Simulation summary

r²SCAN predicts that the (111) surface of manganese(IV) oxide (MnO2) (Fd-3m, no. 227) has a surface energy σ of 1.63 J m-2.
the study of adsorption in HSE06+D4 (starting from r2SCAN's structures) gives YCuSb2(102) (P4/nmm, no. 129) an adsorption energy of hydrogen from HSE06 with the D4 dispersion correction of -0.33 eV.
r2SCAN+rVV10 predicts that FeTe (Cmme) has a D_calc of 6.06 g cm⁻³, a formation energy ΔEcp relative to the most competing phases of -26 meV atom⁻¹ and a cohesive energy of the solid of 3.82 eV atom⁻¹. In the lab, FeTe (P4/nmm) shows a density of 6.8 g/cm³ and a cohesive energy of 650 kJ/mol, or 3.37 eV per atom (heats of formation).
PBEsol predicts that Zr9O2N4 (P-3c1, no. 165) has a G-modulus of 121 GPa and an elastic modulus of 304 GPa.
r2SCAN+rVV10 predicts that Zn3Mo2O9(101) (P21/m, no. 11) has an ionization energy of 6.86 eV.
r²SCAN predicts that LiGaGe2Se6 (Cc, no. 9) has a volume per atom of 27.2 Å3/atom.
revTPSS predicts that TaW (Cmmm, no. 65) has a D_calc of 18.39 g cm⁻³ and a DOS at the Fermi level of 0.75 per eV per atom.
r2SCAN+rVV10 gives TbBiSe3 (Pnma) a D_calc of 7.65 g cm⁻³ and a formation energy ΔEcp relative to the most competing phases of 53 meV atom⁻¹.
r2SCAN+U gives CeCrSbO6 (P-31c, no. 163) a net magnetization of 0.00 μB per atom.
r²SCAN gives tetragonal dimolybdenum boride(332) a work function Φ of 4.50 eV.
r²SCAN gives Ru5Ir7 (Cm, no. 8) a volume per atom of 13.9 Å3/atom.
r2SCAN+rVV10 predicts that the (102) surface of CsPb2I5 (I4/mcm) has a surface energy σ of 0.22 J m-2.
the study of adsorption in BEEF-vdW (on RPBE's structures) predicts that the (100) surface of Cu24Al5 (I-43m) has a standard deviation of the sulfur adsorption energy over the BEEF-vdW ensemble of 0.12 eV.
HSE06 predicts that Ag2HgSiSeS3 (Cm, no. 8) has a valence-band Nv*K* at the HSE06 level of 3.3, a mh* in the lightest direction (HSE06) of 0.53 m_0, a mh* in the heaviest direction (HSE06) of 12.98 m_0, a smallest HSE06-calculated vertical energy distance from the hole band to the next band near the VB edge of 0.06 eV, an assured Nv*K* for holes (HSE06) of 2.5 and an assured hole DOS mass mdh calculated with the HSE06 hybrid functional of 1.81 m_0.
r2SCAN+rVV10 predicts that the (11-20) surface of Ag3BiTe4 (R3m) (remark: perhaps lowered by a distortion) has a surface energy σ of 0.31 J m-2.
HSE06+D3 predicts that CdAlSbTe (Pmn21, no. 31) has a calculated smallest direct band-gap energy Eg,dir of 2.06 eV, a calculated electronic band gap Eg with SOC included of 1.83 eV, a D_calc of 5.30 g cm⁻³ and a formation energy ΔEcp relative to the most competing phases of 7 meV atom⁻¹.
the study of adsorption in HSE06 (starting from r2SCAN's structures) gives the (111) surface of NbCuGe (P4/nmm) an energy of hydrogen adsorption with the Heyd–Scuseria–Ernzerhof (HSE06) functional of -0.701 eV, an adsorption energy E_ads of CO calculated with the HSE06 hybrid functional of -1.31 eV and a HSE06 adsorption energy of H relative to that of CO of 0.61 eV.
r²SCAN gives Fe5Co (P-3m1, no. 164) an enthalpy of formation of -0.08 eV atom⁻¹.
r2SCANh predicts that GaAlN2 (Pna21, no. 33) has a net magnetization of 0.00 μB per atom.
RPA on RPBE's orbitals, for r2SCAN+D4's lowest face gives 1T-titanium(IV) telluride a γ_RPA of 0.19 J m-2.
r2SCAN+U gives Li5Ni3Mn2O10 (P1, no. 1) an enthalpy of formation of -1.85 eV atom⁻¹.
r²SCAN predicts that V2N (P42/mnm) has a calculated energy band gap of 0.00 eV.
r²SCAN gives Ti5Sn2N3(01-15) (R-3m, no. 166) a work function Φ of 3.78 eV.
r2SCAN+rVV10 predicts that Ag2In2Te3S(110) (C2, no. 5) has a surface energy σ of 0.40 J m-2.
r²SCAN gives a neutral N vacancy in Y4ZrN5 (I4/m) (N-rich) a formation energy of 4.22 eV.
r²SCAN gives BaTb2PdO5 (P4/mbm, no. 127) (remark: 4f moments left out) a net magnetization of 0.00 μB per atom.
r2SCANh gives Ga15BAs12P4 (R3m, no. 160) a calculated energy band gap of 1.79 eV.
the study of adsorption in HSE06 (starting from r2SCAN's structures) gives KPd2Sn(0001) (R-3m, no. 166) an energy of hydrogen adsorption with the Heyd–Scuseria–Ernzerhof (HSE06) functional of 0.04 eV, an adsorption energy E_ads of CO calculated with the HSE06 hybrid functional of -0.919 eV and a HSE06 adsorption energy of H relative to that of CO of 0.96 eV.
r²SCAN gives HfTiZnN (P63mc, no. 186) a volume per atom of 14.3 Å3/atom.
r²SCAN predicts that Pb2ZrS4 (Pbam, no. 55) has an electronic contribution to the dielectric constant from r2SCAN of 9.75.
HSEsol predicts that monoclinic copper germanium sulphide has an enthalpy of formation of -0.46 eV atom⁻¹. When it is measured, the formation enthalpy is -213.7 kJ/mol (298 K, EMF).
r²SCAN predicts that Rh3Pt(112) (I4/mmm, no. 139) has an adsorption energy E_ads of O at the r2SCAN level of 0.25 eV, a CO adsorption energy (r2SCAN) of -2.11 eV and a r2SCAN adsorption energy of O relative to that of CO of 2.352 eV.